Formula	Space group	System	Method	Remark	Result
Y₂SnTe₄	Cm	-	r2SCAN	-	hole mass (harmonic mean over directions) 0.873 m_e
MnCr₆Al₆	Immm	-	PET-OMat-S (machine-learned potential)	-	lowest optical phonon at the zone centre (negative if imaginary) 63.73 cm⁻¹
Pb₂SnHg₂Se₅	I4mm	-	HSE06	-	calculated band gap 0.0 eV
Cu₂CdSnS₄	Aem2	-	PBEsol	-	density of states within about 0.4 eV of the Fermi level 0.274 states/eV per atom
C₆H₁₃ClN₂	Cmc2₁	-	HSE06+D3(BJ)	-	mean electron mass 1.13 electron masses
La2PtNi	Pmc21	-	PET-OMat-S (machine-learned potential)	without LO-TO splitting	top optical phonon 125 cm⁻¹
MnTiF₆	P1̄	(010) in-plane biaxial strain of -3%, no out-of-plane cell relaxation	r2SCAN	-	net moment 0.0 μB per atom
Rb₂LiCrH₆	P3̄m1	-	MACE-MPA-0 (machine-learned potential)	-	lowest optical phonon at the zone centre (negative if imaginary) 55.16 cm⁻¹